Computed values

r2SCAN meta-GGA predicts that LaMn2Rh3 in P6/mmm has a reflectance (450 nm) of 54 %, a reflectance (550 nm) of 56 %, a reflectance (633 nm) of 61 % and a reflectance (650 nm) of 61 %.

r2SCAN+U gives PbCuPdF6 in C2 a mean Bader basin volume (Pb) of 22.7 Å³, a mean Bader basin volume (Cu) of 9.4 Å³, a mean Bader basin volume (Pd) of 17.7 Å³ and a mean Bader basin volume (F) of 15.1 Å³.

r2SCAN shifted to the HSE06 gap gives EuMg(CO3)2 in R-3 an onset of direct absorption at 1 per μm of 3.41 eV, a calculated onset above band gap of 0.09 eV, an onset of direct absorption at 10 per μm of 3.89 eV, a direct absorption at 589 nm of 0.00 per μm and an efficiency of an ideal solar cell 0.5 μm thick by direct absorption of 1.6 %.

r2SCAN+rVV10 gives CsLi2TlCl6 in Cm an energy above hull of 55 meV/atom, a cohesive energy of 3.11 eV/atom, a density of 3.32 g/cm³ and a formation energy with spin-orbit coupling of -1.681 eV/atom.

r2SCAN+rVV10 gives ordered Cs1.5K0.5AgH3 in P-3m1 a nearest neighbours (Ag–H) of 1.77 Å, a nearest neighbours (K–H) of 2.68 Å and a nearest neighbours (Cs–H) of 2.96 Å.

r2SCAN+rVV10 gives Sr4Sn2Bi5 in P2/m a reflectance (450 nm) of 47 %, a reflectance (550 nm) of 50 %, a reflectance (633 nm) of 51 % and a reflectance (650 nm) of 50 %.

r2SCAN+U gives orthorhombic NdMnO3 a mean spins with what they induce (Mn) of 4 μB.

r2SCAN meta-GGA predicts that Sc4PdAu3 in Pmmm has a wavelength (dip in reflectance) of 490 nm and a reflectance (dip in reflectance) of 22 %.